Relaxed structures from a DFT study of Sb on Ga's site in InGaAs2 (P-4m2)

They can include metastable forms and reference structures, such as a clean host or a free molecule. Learned potentials proposed many of the starting structures, and made any amorphous part.

A periodic cell (As128Ga63In64Sb, charge +2), relaxed in HSE06:
256
Lattice="-16.6389 0 11.8529 16.6389 0 11.8529 0 16.6389 -11.8529" pbc="T T T"
As -0.016 14.541 -10.263
As -2.099 16.625 -7.516
As 2.079 16.528 -7.435
In -0.012 12.471 -5.929
In -4.187 16.636 -5.91
As -0.004 6.243 -4.339
As -4.162 10.399 -4.331
As -0.002 10.399 -4.332
As 4.16 10.399 -4.332
As 0 14.544 -4.322
As 4.158 14.544 -4.322
As -8.32 14.559 -4.332
As -4.165 14.554 -4.327
As 8.323 14.554 -4.327
Ga -2.082 6.251 -2.971
Ga -6.24 10.4 -2.963
Ga -2.084 10.405 -2.967
Ga 2.079 10.41 -2.97
Ga 6.242 10.405 -2.967
Ga -6.245 14.556 -2.959
Ga -2.092 14.559 -2.955
Ga 2.079 14.563 -2.951
Ga 6.25 14.558 -2.955
Ga 10.404 14.556 -2.959
As -2.086 8.324 -1.599
As 2.079 8.328 -1.601
As -6.239 12.478 -1.595
As -2.081 12.479 -1.594
As 2.079 12.482 -1.594
As 6.24 12.479 -1.594
As -2.083 16.636 -1.587
As 2.079 16.637 -1.583
As 6.242 16.636 -1.587
In 0.005 4.24 -0.06
In 4.154 4.239 -0.059
In -12.485 16.56 -0.06
In -4.169 4.171 0.003
In -8.318 8.319 0
In -4.164 8.328 -0.002
In -0.004 8.346 -0.017
In 4.163 8.346 -0.016
In 8.322 8.328 -0.002
In -8.317 12.472 -0.002
In -4.162 12.481 0
In -0.002 12.486 -0.001
In 4.161 12.486 -0.001
In 8.321 12.481 0
In -8.312 16.628 0.003
In -4.164 16.637 0.007
In 8.323 16.637 0.007
In 12.47 16.628 0.003
As -0.112 2.08 1.508
As -4.172 2.08 1.587
As -8.32 6.242 1.597
As -4.168 6.247 1.594
As 8.326 6.247 1.594
As -0.015 6.259 1.59
As 4.174 6.259 1.59
As -12.478 10.394 1.595
As -8.318 10.398 1.594
As -4.162 10.402 1.595
As -0.002 10.406 1.595
As 4.161 10.406 1.595
As 8.321 10.402 1.594
As 12.477 10.398 1.594
As -12.465 14.541 1.589
As -8.313 14.553 1.594
As -4.16 14.558 1.597
As -0.001 14.559 1.598
As 4.16 14.559 1.598
As 8.318 14.558 1.597
As 12.471 14.553 1.594
Ga 2.08 6.318 2.899
Ga -14.56 14.481 2.899
Ga -6.253 2.08 2.972
Ga -2.159 2.08 3.027
Sb 2.079 2.08 2.963
Ga 6.318 2.081 3.027
Ga -10.399 6.241 2.963
Ga -6.247 6.245 2.968
Ga 10.406 6.245 2.968
Ga -2.1 6.26 2.963
Ga 6.259 6.26 2.963
Ga -10.395 10.393 2.959
Ga -6.24 10.4 2.963
Ga -2.085 10.407 2.959
Ga 2.079 10.412 2.954
Ga 6.244 10.407 2.959
Ga 10.399 10.4 2.963
Ga -10.38 14.54 2.963
Ga 14.539 14.54 2.963
Ga -6.233 14.555 2.968
Ga -2.081 14.559 2.963
Ga 2.079 14.56 2.961
Ga 6.239 14.559 2.963
Ga 10.392 14.555 2.968
As -6.246 4.162 4.331
As -2.099 4.175 4.337
As 6.258 4.175 4.337
As -10.398 8.32 4.33
As -6.242 8.322 4.332
As -2.087 8.327 4.332
As 2.079 8.331 4.34
As 6.246 8.327 4.332
As 10.401 8.322 4.332
As -14.56 12.469 4.34
As -10.394 12.473 4.332
As -6.238 12.478 4.332
As -2.083 12.48 4.33
As 2.079 12.481 4.331
As 6.241 12.48 4.33
As 10.397 12.478 4.332
As 14.552 12.473 4.332
As -10.381 16.625 4.337
As 2.079 4.271 4.418
In -8.327 4.162 5.928
In -4.187 4.164 5.943
In 8.345 4.164 5.943
In 12.485 4.162 5.928
In -12.477 8.324 5.92
In -8.321 8.322 5.926
In -4.168 8.323 5.929
In -0.012 8.328 5.924
In 4.17 8.328 5.924
In 8.327 8.323 5.929
In 12.48 8.322 5.926
In 16.636 8.324 5.92
In -12.469 12.471 5.924
In -8.312 12.476 5.929
In -4.159 12.478 5.926
In -0.003 12.476 5.92
In 4.162 12.476 5.92
In 8.318 12.478 5.926
In 12.471 12.476 5.929
In -8.294 16.636 5.943
In 0 16.635 5.917
In 4.159 16.635 5.917
In -0.08 0.006 5.986
In 4.239 0.006 5.986
In -0.08 4.155 5.986
In 4.238 4.155 5.986
As -12.477 2.08 7.51
As -8.322 2.08 7.521
As -4.168 2.08 7.528
As 8.326 2.08 7.528
As 12.481 2.08 7.521
As -12.476 6.243 7.514
As -8.319 6.241 7.52
As -4.164 6.246 7.526
As 8.323 6.246 7.526
As 12.478 6.241 7.521
As 0 6.256 7.53
As 4.158 6.256 7.531
As -8.319 10.399 7.522
As -4.162 10.401 7.522
As -0.002 10.401 7.521
As 4.16 10.401 7.521
As 8.32 10.401 7.522
As -4.161 14.559 7.52
As -0.004 14.557 7.514
As 4.163 14.557 7.514
As -0.007 2.08 7.558
As 4.165 2.081 7.558
Ga -10.404 2.08 8.878
Ga -6.25 2.08 8.897
Ga -2.106 2.08 8.916
Ga 2.079 2.08 8.924
Ga 6.264 2.08 8.916
Ga 10.409 2.08 8.897
Ga -6.245 6.243 8.894
Ga -2.091 6.241 8.898
Ga 2.079 6.236 8.902
Ga 6.25 6.241 8.898
Ga 10.404 6.243 8.894
Ga -14.56 6.265 8.864
Ga -10.399 6.251 8.881
Ga -6.24 10.4 8.89
Ga -2.084 10.394 8.886
Ga 2.079 10.389 8.883
Ga 6.242 10.395 8.886
Ga -2.082 14.548 8.881
Ga 2.079 14.534 8.864
Ga 6.24 14.549 8.881
As -10.384 0.001 10.249
As -14.56 4.166 10.222
As -10.384 4.16 10.249
As 14.543 4.16 10.249
As 2.079 16.633 10.221
As -6.239 -0.001 10.259
As 10.397 -0.001 10.259
As -6.239 4.161 10.259
As -2.083 4.164 10.266
As 2.079 4.163 10.27
As 6.242 4.164 10.266
As 10.397 4.161 10.259
As -10.394 8.324 10.254
As -6.239 8.321 10.258
As -2.081 8.32 10.259
As 2.079 8.318 10.259
As 6.24 8.321 10.259
As 10.398 8.321 10.258
As -6.241 12.478 10.258
As -2.086 12.475 10.254
As 2.079 12.472 10.251
As 6.244 12.475 10.254
In -0.004 12.453 11.836
In 4.163 12.453 11.836
In 0.005 16.56 11.793
In -0.005 0.001 11.863
In 4.163 0.001 11.863
In -8.312 4.171 11.855
In -4.164 4.163 11.86
In -0.005 4.16 11.863
In 4.163 4.16 11.862
In 8.323 4.163 11.86
In -4.162 8.319 11.853
In -0.002 8.313 11.852
In 4.16 8.313 11.852
In -4.164 12.471 11.851
As -12.369 2.08 13.362
As -8.309 2.08 13.44
As -4.159 2.08 13.448
As 8.317 2.08 13.448
As -4.16 6.242 13.449
As -0.003 10.394 13.448
As -0.001 2.08 13.452
As 4.16 2.08 13.452
As -0.001 6.241 13.451
As 4.16 6.241 13.451
Ga -6.227 2.08 14.826
Ga -2.08 2.08 14.818
Ga 2.079 2.08 14.816
Ga 6.238 2.08 14.818
Ga -2.081 6.241 14.816
Ga 2.079 6.24 14.814
Ga -2.085 10.393 14.812
Ga 2.079 10.387 14.807
As -6.235 -0.001 16.184
As -2.081 0 16.182
As 2.079 0 16.181
As 6.239 0 16.182
As 10.393 -0.001 16.184
As -6.234 4.162 16.184
As -2.081 4.161 16.182
As 2.079 4.161 16.181
As 6.24 4.161 16.182
As -2.082 8.32 16.183
As 2.079 8.319 16.184
In -4.154 -0.001 17.781
In 8.312 -0.001 17.78
In 0 4.165 17.77
In 4.159 4.165 17.77
As -0.003 2.08 19.362
Ga -2.077 2.08 20.731
Ga 2.079 2.08 20.708
As -2.096 0.001 22.102

A periodic cell (As128Ga63In64Sb, charge +1, net moment 1 μB), relaxed in HSE06:
256
Lattice="-16.6389 0 11.8529 16.6389 0 11.8529 0 16.6389 -11.8529" pbc="T T T"
As -0.009 14.544 -10.259
As -2.096 16.631 -7.522
As 2.079 16.456 -7.407
In -0.008 12.47 -5.926
In -4.178 16.635 -5.918
In -0.063 16.624 -5.877
In 4.221 16.624 -5.877
As -0.003 6.24 -4.333
As -4.162 10.399 -4.332
As -0.002 10.395 -4.33
As 4.161 10.395 -4.33
As -0.01 14.537 -4.312
As 4.168 14.537 -4.312
As -8.315 14.553 -4.339
As -4.163 14.555 -4.33
As 8.321 14.555 -4.33
Ga 2.079 6.252 -2.974
Ga -6.24 10.399 -2.963
Ga -2.084 10.4 -2.964
Ga 2.079 10.403 -2.966
Ga 6.242 10.4 -2.964
Ga -6.242 14.555 -2.963
Ga -2.093 14.55 -2.95
Ga 2.079 14.558 -2.955
Ga 6.251 14.55 -2.95
As -2.084 8.322 -1.597
As 2.079 8.323 -1.596
As -6.24 12.478 -1.595
As -2.086 12.474 -1.589
As 2.079 12.478 -1.592
As 6.244 12.474 -1.589
As -10.377 16.63 -1.615
As -6.236 16.637 -1.597
As -2.081 16.636 -1.593
As 6.24 16.636 -1.593
As 10.394 16.637 -1.597
In -0.016 4.22 -0.05
In -8.316 8.321 0.004
In -4.162 8.324 -0.002
In -0.004 8.336 -0.008
In 4.162 8.336 -0.008
In 8.321 8.324 -0.002
In -8.318 12.474 -0.002
In -4.165 12.477 0.004
In -0.003 12.484 -0.001
In 4.161 12.484 -0.001
In 8.323 12.477 0.004
In -12.464 16.578 -0.05
In -8.311 16.631 -0.001
In -4.16 16.637 0.002
In 8.318 16.637 0.002
In 12.469 16.631 -0.001
As -0.187 2.08 1.481
As -4.208 2.08 1.585
As -8.321 6.24 1.596
As -4.166 6.243 1.594
As 8.324 6.243 1.594
As -0.009 6.254 1.594
As 4.167 6.254 1.594
As -12.479 10.392 1.595
As -8.319 10.4 1.597
As -4.162 10.398 1.597
As -0.001 10.406 1.595
As 4.16 10.406 1.595
As 8.32 10.398 1.597
As 12.477 10.4 1.597
As -12.472 14.544 1.594
As -8.315 14.555 1.594
As -4.159 14.558 1.596
As -0.001 14.561 1.595
As 4.159 14.561 1.595
As 8.318 14.558 1.596
As 12.473 14.555 1.594
Ga 2.079 6.332 2.932
Ga -14.56 14.466 2.932
Ga -2.177 2.08 2.992
Sb 2.079 2.08 2.962
Ga -10.401 6.238 2.963
Ga -6.245 6.241 2.965
Ga 10.404 6.241 2.965
Ga -2.093 6.252 2.963
Ga 6.252 6.252 2.963
Ga -10.399 10.394 2.961
Ga -6.24 10.399 2.963
Ga -2.082 10.404 2.961
Ga 2.079 10.43 2.959
Ga 6.24 10.404 2.961
Ga 10.399 10.399 2.963
Ga -10.387 14.546 2.963
Ga 14.545 14.546 2.963
Ga -6.235 14.557 2.965
Ga -2.08 14.56 2.963
Ga 2.079 14.569 2.962
Ga 6.238 14.56 2.963
Ga 10.393 14.557 2.965
As -6.248 4.16 4.331
As -2.096 4.167 4.331
As 6.254 4.167 4.331
As -10.4 8.318 4.331
As -6.239 8.321 4.329
As -2.084 8.324 4.332
As 6.242 8.324 4.332
As 10.398 8.321 4.329
As 2.079 8.363 4.34
As -14.56 12.435 4.34
As -10.397 12.474 4.332
As -6.241 12.477 4.329
As -2.081 12.48 4.331
As 2.079 12.496 4.333
As 6.239 12.48 4.331
As 10.4 12.478 4.329
As 14.555 12.474 4.332
As -10.385 16.631 4.331
As 2.079 4.342 4.445
In -12.481 4.162 5.924
In -8.325 4.162 5.927
In -4.178 4.163 5.934
In 8.336 4.163 5.934
In 12.484 4.162 5.927
In -12.478 8.318 5.924
In -8.318 8.324 5.921
In -4.165 8.321 5.927
In -0.008 8.328 5.927
In 4.166 8.328 5.927
In 8.323 8.321 5.927
In 12.477 8.324 5.922
In 16.637 8.318 5.924
In -12.473 12.47 5.927
In -8.316 12.477 5.927
In -4.162 12.475 5.922
In -0.002 12.48 5.924
In 4.16 12.48 5.924
In 8.321 12.475 5.921
In 12.474 12.477 5.927
In -8.303 16.635 5.934
In -4.155 16.636 5.927
In 0 16.636 5.924
In 4.158 16.636 5.924
In 8.314 16.636 5.927
In -0.063 4.174 5.976
In 4.221 4.174 5.976
As -12.479 2.08 7.518
As -8.319 2.08 7.518
As -4.164 2.08 7.522
As -0.003 2.08 7.536
As 4.162 2.08 7.536
As 8.323 2.08 7.522
As 12.478 2.08 7.518
As -12.478 6.24 7.52
As -8.315 6.245 7.514
As -4.163 6.243 7.523
As 8.321 6.243 7.523
As 12.473 6.245 7.514
As -0.01 6.261 7.541
As 4.168 6.261 7.541
As -8.319 10.399 7.521
As -4.162 10.399 7.521
As -0.002 10.403 7.523
As 4.161 10.403 7.523
As 8.32 10.399 7.521
As -4.166 14.553 7.514
As -0.003 14.558 7.52
As 4.161 14.558 7.52
Ga -10.399 2.08 8.881
Ga -6.244 2.08 8.892
Ga -2.094 2.08 8.9
Ga 2.079 2.08 8.905
Ga 6.252 2.08 8.9
Ga 10.403 2.08 8.892
Ga -6.242 6.243 8.89
Ga -2.093 6.248 8.902
Ga 2.079 6.24 8.898
Ga 6.251 6.248 8.903
Ga 10.4 6.243 8.89
Ga -10.391 6.251 8.876
Ga 14.55 6.251 8.876
Ga -6.24 10.399 8.889
Ga -2.084 10.398 8.889
Ga 2.079 10.395 8.887
Ga 6.242 10.398 8.889
Ga -2.089 14.547 8.876
Ga 2.079 14.546 8.879
Ga 6.248 14.547 8.876
Ga -6.239 14.555 8.89
As -14.56 4.162 10.244
As -10.377 4.168 10.238
As 14.536 4.168 10.238
As -2.103 16.63 10.238
As 2.079 16.637 10.244
As 2.079 -0.002 10.262
As -6.236 4.161 10.256
As -2.081 4.162 10.26
As 2.079 4.161 10.262
As 6.24 4.162 10.26
As 10.394 4.161 10.256
As -10.396 8.322 10.255
As -6.24 8.32 10.258
As -2.086 8.324 10.264
As 2.079 8.32 10.261
As 6.244 8.325 10.264
As 10.398 8.32 10.258
As -6.241 12.478 10.258
As -2.084 12.477 10.255
As 2.079 12.475 10.257
As 6.243 12.477 10.255
In -12.464 4.22 11.803
In -0.004 12.462 11.845
In 4.162 12.462 11.845
In -0.017 16.578 11.803
In -0.003 0 11.855
In 4.162 0 11.855
In -8.311 4.167 11.851
In -4.159 4.161 11.855
In -0.003 4.159 11.855
In 4.162 4.159 11.855
In 8.318 4.161 11.855
In 12.469 4.167 11.851
In -4.165 8.321 11.857
In -0.003 8.314 11.852
In 4.161 8.314 11.852
In -4.162 12.474 11.851
As -12.293 2.08 13.334
As -8.273 2.08 13.438
As -4.142 2.08 13.446
As 0.004 2.08 13.447
As 4.154 2.08 13.447
As 8.3 2.08 13.446
As -4.159 6.24 13.449
As -0.001 6.237 13.448
As 4.159 6.237 13.448
As -0.001 10.392 13.448
Ga -10.304 2.08 14.845
Ga -6.207 2.08 14.82
Ga -2.069 2.08 14.817
Ga 2.079 2.08 14.816
Ga 6.228 2.08 14.817
Ga 10.366 2.08 14.82
Ga -2.08 6.238 14.816
Ga 2.079 6.229 14.815
Ga -2.082 10.394 14.814
Ga 2.079 10.368 14.812
As -6.233 -0.001 16.184
As -2.078 0 16.184
As 2.079 0.004 16.185
As 6.237 0 16.184
As 10.391 -0.001 16.184
As -6.233 4.16 16.184
As -2.078 4.159 16.184
As 2.079 4.155 16.185
As 6.237 4.159 16.184
As -2.081 8.318 16.183
As 2.079 8.302 16.186
In 0 4.162 17.777
As -0.002 2.08 19.371
Ga -2.082 2.08 20.734
Ga 2.079 2.08 20.727

A periodic cell (As128Ga63In64Sb, charge +2), relaxed in DD-r2SCAN (8% exact exchange):
256
Lattice="-16.578 0 11.8196 16.578 0 11.8196 0 16.578 -11.8196" pbc="T T T"
As -0.015 14.487 -10.23
As -2.091 16.564 -7.499
As 2.072 16.46 -7.413
In -0.012 12.424 -5.912
In -4.171 16.574 -5.893
As -0.004 6.22 -4.323
As -4.146 10.361 -4.315
As -0.002 10.36 -4.316
As 4.145 10.36 -4.316
As -8.289 14.505 -4.317
As -4.149 14.5 -4.311
As 0 14.489 -4.305
As 4.144 14.489 -4.305
As 8.293 14.5 -4.311
Ga -2.074 6.228 -2.964
Ga -6.217 10.361 -2.955
Ga -2.076 10.366 -2.958
Ga 2.072 10.371 -2.961
Ga 6.22 10.366 -2.958
Ga -6.222 14.502 -2.951
Ga 10.366 14.503 -2.951
Ga -2.084 14.504 -2.946
Ga 2.072 14.509 -2.942
Ga 6.228 14.504 -2.946
As -2.078 8.293 -1.598
As 2.072 8.296 -1.6
As -6.216 12.432 -1.594
As -2.074 12.433 -1.592
As 2.072 12.435 -1.593
As 6.217 12.433 -1.592
As -2.075 16.575 -1.586
As 2.072 16.576 -1.582
As 6.219 16.575 -1.586
In 0.003 4.224 -0.06
In 4.14 4.224 -0.06
In -12.438 16.498 -0.06
In -4.154 4.156 0.002
In -8.287 8.288 0.001
In -4.148 8.297 -0.002
In -0.004 8.315 -0.016
In 4.148 8.315 -0.016
In 8.292 8.297 -0.002
In -8.286 12.426 -0.002
In -4.147 12.435 0.001
In -0.002 12.44 -0.001
In 4.146 12.44 -0.001
In 8.291 12.435 0.001
In -8.28 16.567 0.002
In -4.149 16.576 0.007
In 8.292 16.576 0.007
In 12.424 16.567 0.002
As -0.119 2.072 1.503
As -4.158 2.072 1.586
As -8.29 6.219 1.596
As -4.152 6.223 1.594
As -0.015 6.236 1.589
As 4.158 6.235 1.589
As 8.295 6.223 1.594
As -12.432 10.355 1.595
As -8.288 10.359 1.594
As -4.147 10.363 1.594
As -0.002 10.367 1.595
As 4.146 10.367 1.595
As 8.29 10.363 1.594
As 12.431 10.359 1.594
As -12.42 14.487 1.589
As -8.283 14.499 1.594
As -4.145 14.504 1.596
As -0.001 14.505 1.597
As 4.145 14.505 1.597
As 8.288 14.504 1.596
As 12.426 14.499 1.594
Ga 2.072 6.297 2.892
Ga 2.072 10.375 2.946
Ga -14.506 14.425 2.893
Ga -6.231 2.072 2.964
Ga -2.153 2.072 3.018
Sb 2.072 2.072 2.955
Ga 6.297 2.072 3.018
Ga -10.361 6.217 2.955
Ga -6.224 6.222 2.959
Ga -2.092 6.236 2.955
Ga 6.236 6.236 2.955
Ga 10.367 6.222 2.959
Ga -10.357 10.355 2.951
Ga -6.217 10.361 2.955
Ga -2.077 10.368 2.951
Ga 6.221 10.368 2.951
Ga 10.361 10.361 2.955
Ga -10.342 14.487 2.955
Ga -6.211 14.501 2.959
Ga -2.073 14.505 2.955
Ga 2.072 14.507 2.953
Ga 6.217 14.505 2.955
Ga 10.354 14.501 2.959
Ga 14.486 14.487 2.955
As -6.223 4.147 4.316
As -2.091 4.159 4.321
As 6.235 4.159 4.321
As -10.36 8.289 4.314
As -6.219 8.291 4.316
As -2.079 8.296 4.316
As 2.072 8.302 4.324
As 6.223 8.296 4.316
As 10.363 8.291 4.316
As -14.506 12.42 4.324
As -10.355 12.427 4.316
As -6.215 12.432 4.316
As -2.075 12.434 4.314
As 2.072 12.435 4.316
As 6.218 12.434 4.314
As 10.359 12.432 4.316
As 14.499 12.427 4.316
As -10.343 16.564 4.321
As -6.211 16.576 4.316
As 10.355 16.576 4.316
As 2.072 4.263 4.407
In -8.296 4.146 5.911
In -4.171 4.148 5.926
In 8.315 4.148 5.926
In 12.439 4.146 5.911
In -12.431 8.293 5.903
In -8.291 8.291 5.91
In -4.153 8.292 5.912
In -0.012 8.298 5.908
In 4.155 8.298 5.908
In 8.296 8.292 5.912
In 12.434 8.291 5.91
In 16.575 8.293 5.903
In -12.423 12.424 5.908
In -8.282 12.43 5.912
In -4.144 12.432 5.91
In -0.003 12.43 5.903
In 4.147 12.43 5.903
In 8.287 12.432 5.91
In 12.425 12.43 5.912
In -8.263 16.574 5.926
In 0 16.574 5.901
In 4.144 16.574 5.901
In -0.08 0.004 5.971
In 4.224 0.004 5.971
In -0.08 4.141 5.971
In 4.224 4.141 5.971
As -12.431 2.072 7.492
As -8.291 2.072 7.503
As -4.152 2.072 7.511
As -0.006 2.072 7.54
As 4.149 2.072 7.54
As 8.296 2.072 7.511
As 12.435 2.072 7.503
As -12.43 6.22 7.497
As -8.289 6.218 7.503
As -4.149 6.222 7.509
As 0 6.234 7.514
As 4.144 6.234 7.514
As 8.293 6.222 7.508
As 12.432 6.218 7.503
As -8.288 10.361 7.504
As -4.146 10.362 7.504
As -0.002 10.363 7.504
As 4.145 10.363 7.504
As 8.29 10.362 7.504
As -4.146 14.505 7.503
As -0.004 14.503 7.497
As 4.147 14.503 7.497
Ga -14.506 6.241 8.84
Ga 2.072 14.481 8.84
Ga -10.365 2.072 8.852
Ga -6.227 2.072 8.871
Ga -2.097 2.072 8.89
Ga 2.072 2.072 8.899
Ga 6.241 2.072 8.89
Ga 10.37 2.072 8.871
Ga -10.36 6.228 8.856
Ga -6.222 6.22 8.869
Ga -2.084 6.218 8.874
Ga 2.072 6.213 8.878
Ga 6.228 6.218 8.874
Ga 10.366 6.22 8.869
Ga -6.217 10.361 8.865
Ga -2.076 10.356 8.861
Ga 2.072 10.352 8.858
Ga 6.22 10.356 8.861
Ga -2.074 14.495 8.856
Ga 6.218 14.495 8.856
As -10.345 0 10.216
As -6.215 -0.001 10.226
As 10.359 -0.001 10.226
As -10.344 4.144 10.215
As -6.215 4.146 10.226
As -2.075 4.148 10.233
As 2.072 4.147 10.238
As 6.219 4.148 10.233
As 10.359 4.146 10.226
As 14.488 4.144 10.216
As -14.506 4.15 10.19
As -10.356 8.293 10.221
As -6.216 8.291 10.225
As -2.074 8.29 10.227
As 2.072 8.287 10.227
As 6.217 8.29 10.227
As 10.36 8.29 10.225
As -6.218 12.432 10.226
As -2.078 12.429 10.221
As 2.072 12.426 10.219
As 6.222 12.429 10.221
As 2.072 16.573 10.19
In -0.005 0 11.829
In 4.148 0 11.829
In -4.149 4.147 11.826
In -0.005 4.144 11.829
In 4.148 4.144 11.829
In 8.292 4.147 11.826
In -8.28 4.156 11.822
In -4.147 8.288 11.82
In -0.002 8.283 11.819
In 4.146 8.283 11.819
In -4.148 12.426 11.818
In -0.004 12.407 11.803
In 4.148 12.407 11.803
In 0.003 16.498 11.759
As -12.315 2.072 13.323
As -8.276 2.072 13.405
As -4.143 2.072 13.414
As -0.001 2.072 13.418
As 4.145 2.072 13.418
As 8.287 2.072 13.414
As -4.145 6.219 13.416
As -0.001 6.217 13.417
As 4.145 6.217 13.417
As -0.002 10.356 13.414
Ga -6.203 2.072 14.784
Ga -2.072 2.072 14.777
Ga 2.072 2.072 14.775
Ga 6.216 2.072 14.777
Ga -2.073 6.217 14.775
Ga 2.072 6.216 14.773
Ga 2.072 10.347 14.765
Ga -2.077 10.355 14.771
As -2.073 -0.001 16.133
As 2.072 0 16.132
As 6.217 -0.001 16.133
As -6.211 4.147 16.135
As -2.073 4.145 16.133
As 2.072 4.145 16.132
As 6.217 4.145 16.133
As -2.075 8.289 16.134
As 2.072 8.287 16.135
In -4.139 -0.001 17.73
In 8.282 -0.001 17.73
In 0 4.149 17.72
In 4.144 4.149 17.72
As -0.003 2.072 19.312
Ga -2.069 2.072 20.672
Ga 2.072 2.072 20.651
As -2.09 0 22.035
